DFT results

Calculations on CH3N(CH3)CH2CH(CH2)O on Al-terminated θ-CuAl2(001) with rev-vdW-DF2 (remark: the surface itself rearranges) yield a shortest bond from adsorbate C to surface Al of 2.02 Å, a shortest bond from adsorbate O to surface Al of 1.91 Å, a shortest bond from adsorbate N to surface Al of 2.17 Å, a C-C bond length within the adsorbate of 1.52 Å, a C-O bond length within the adsorbate of 1.47 Å and a longest C-N bond length within the adsorbate of 1.49 Å.